Calculated properties

r²SCAN gives the (010) facet of Cu₇Zn₂Ga₂ (Imm2) (5.4 Å thick) a surface energy per unit area of 1.4 J/m².
optB88-vdW predicts that the (100) surface of marcasite FeS2 (Pnnm) (11.0 Å film) (remark: doubtful: it includes the strain energy of another functional's geometry) has a surface energy per unit area of 2.1 J/m².
HSE06 gives the (112̄0) facet of Au₂In₂SnBi (R3m) (4.6 Å thick) (remark: doubtful: it includes the strain energy of another functional's geometry) a surface energy per unit area of 0.5 J/m².
PBEsol gives the (001) facet of PtCu₄ (I4/m) (5.5 Å thick) a surface energy per unit area of 1.9 J/m².